DFT results

HSE06 + spin-orbit coupling run on Ba1 Ca1 Mg1 P1 Sb1 (Cmc21) finished: undoped Seebeck coefficient (a, 600 K) = -434 μV/K, undoped Seebeck coefficient (a, 900 K) = -312 μV/K, undoped Seebeck coefficient (b, 600 K) = -508 μV/K, undoped Seebeck coefficient (b, 900 K) = -307 μV/K, undoped Seebeck coefficient (c, 600 K) = 178 μV/K, undoped Seebeck coefficient (c, 900 K) = 101 μV/K
HSE06 + spin-orbit coupling run on rhombohedral Zn2GeO4, conduction electrons finished: Seebeck coefficient at 300 K (doping 1e+18 per cm³) = -350 μV/K, Seebeck coefficient at 300 K (doping 1e+19 per cm³) = -166 μV/K, Seebeck coefficient at 300 K (doping 1e+20 per cm³) = -47 μV/K
r2SCAN+rVV10 and r2SCAN run on Al1 In1 Te3 (Cc) finished: electron Frohlich coupling = 0.521, electron polaron binding = 9.9 meV, electron polaron mass = 0.30 m_e, mean longitudinal polar phonon = 19 meV
r2SCAN+U and HSE06 run on O7 W1 Y3 (C2221) finished: largest shear thickness coupling k2 = 0.0 %, largest clamped film e31f = 0.08 C/m², largest harvesting figure = 0 GPa